r2SCAN meta-GGA predicts that BaAgF6 (P-1) has a shear modulus of 21.9 GPa, an E of 56.1 GPa, a Poisson ratio of 0.28, a density of 5.17 g/cm3, an inverse volume compressibility of 40.9 GPa and a universal anisotropy index A^U of 1.5.
r2SCAN meta-GGA predicts that Au5Zn2 (Ibam) has an interband contribution to ε2 at 0.5 eV of 131, an interband contribution to ε2 at 0.75 eV of 68, an interband contribution to ε2 at 1 eV of 48, an interband contribution to ε2 at 1.25 eV of 30, an interband contribution to ε2 at 1.5 eV of 22 and an interband contribution to ε2 at 2 eV of 12.
r2SCAN meta-GGA gives Ni3Cu4Ge2 (P-62m) a real part of the dielectric function at 633 nm of -6.5 and an imaginary part of the dielectric constant at a wavelength of 633 nm of 16.
r2SCAN meta-GGA predicts that Mn3Fe (P4/mmm) has a total magnetic moment per atom of 1.24 μB per atom.
r2SCAN+U gives Ca3EuV4O12 (Pm) an O 2p PDOS per atom integrated over occupied states of 5.0 and a centroid of the occupied O 2p PDOS (EF = 0) of -4.34 eV.
r2SCAN meta-GGA gives leucophane (NaCaBeSi2O6F) an enthalpy of formation of -3.15 eV/atom.
HSE06 hybrid DFT gives CrP5O15 (P21/m, No. 11) a maximum absolute site-projected moment within Cr spheres of 1.78 μ_B and a maximum absolute site-projected moment within O spheres of 0.40 μ_B.
r2SCAN+rVV10 gives La8Sn3Te4S (R-3m) a Sn 5p PDOS per atom integrated over occupied states of 3.0, a centroid of the occupied Sn 5p PDOS (EF = 0) of -1.34 eV, a Te 5s PDOS per atom integrated over occupied states of 1.6, a centroid of the occupied Te 5s PDOS (EF = 0) of -11.90 eV, a Te 5p PDOS per atom integrated over occupied states of 4.4 and a centroid of the occupied Te 5p PDOS (EF = 0) of -3.62 eV.